When a surface Zn atom (bonded to 4 O; 1.1 Å below the adsorbate-free surface's top heavy atom) beside the adsorbed product of the step OH* + tBuOH → OtBu* + H2O on hydroxylated wurtzite ZnO(0001) (5.6 bridging OH/nm²) (coverage = 0.92/nm2) is calculated with PBEsol ΔSCF on r²SCAN+rVV10 geometries (remark: the slab has an unscreened polarization field; the slab's own field lowers the top's lines by roughly 0.2 eV against the substrate's; its calibration, in a metal, may not carry over; the product may have lower forms), the Zn 2p3/2 BE (vs. E_vac of the adsorbate-free surface, one-point calibration to experiment) is 1024.44 eV.